Crystal  System  Functional  Remark  Result
Si dangling bond (backed by three Si) near the interface of SiO2 on Si(001) under 1.5% biaxial tension  0.9 Å into the Si from interface 2  r2SCAN  one site in one model; the same calculation in HSE06 failed its lab check  effective correlation energy U_eff at charge state 0 1.02 eV
interstitial O₂ in amorphous InGaZnO_x (In:Ga:Zn = 1:1:2)  at a site beside a void where it rests at charge 0 as a triplet O2 molecule, with O bonded to no metal, and O bonded to no metal  HSE06  a learned potential made the glass; not checked against measurements, and a related check on crystals missed; one site in one model; includes a lasting rearrangement of the glass  correlation energy U -0.39 eV
a-In-Zn-O (In:Zn = 1:3) containing an O_i defect  at a site where it rests at charge 0 as a peroxide ion, with O bonded to Zn at 2.12 Å, In at 2.16 Å, and O bonded to Zn at 1.99 Å, Zn at 2.04 Å, Zn at 2.13 Å  HSE06  a learned potential made the glass; not checked against measurements, and a related check on crystals missed; a single hole may be bound too weakly; one site in one model  correlation energy U -0.51 eV
a Ge vacancy near the interface of SiO2 on relaxed Si0.75Ge0.25(001)  7.9 Å into the Si0.75Ge0.25 from interface 1, at a site bonded to 1 Ge + 3 Si  HSE06  one site in one model; not converged with the cell's size; this method missed its lab check  effective correlation energy U_eff at charge state -1 0.42 eV; effective correlation energy U_eff at charge state -2 0.58 eV
N on O's site in amorphous InGaZnO4  mean over 6 sites with 1 In + 1 Ga + 1 Zn around the replaced O  HSE06  a learned potential made the glass; not checked against measurements, and a related check on crystals missed; a single hole may be bound too weakly  correlation energy U 0.01 eV
a-In-Ga-O (In:Ga = 1:5) containing an O_i defect  at a site where it rests at charge 0 as a peroxide ion, with O bonded to Ga at 1.97 Å, Ga at 2.01 Å, and O bonded to Ga at 1.95 Å, In at 2.23 Å  r2SCAN  a learned potential made the glass; not checked against measurements, and a related check on crystals missed; a single hole may be bound too weakly; one site in one model  correlation energy U -0.81 eV
substitutional N at the O site in a-InGaZnO with In:Ga:Zn = 2:1:2  at an O site originally bonded to Ga at 1.78 Å, Ga at 1.91 Å, In at 2.15 Å  DD-PBE0  a learned potential made the glass; not checked against measurements, and a related check on crystals missed; a single hole may be bound too weakly; one site in one model  correlation energy U 0.13 eV
C dangling bond back-bonded to three Si atoms near the SiO₂/4H-SiC(112̄0) interface  0.9 Å into the 4H-SiC from interface 2  r2SCAN  one site in one model; a lower electronic state wasn't relaxed; the same calculation in HSE06 failed its lab check  effective correlation energy U_eff at charge state 0 1.68 eV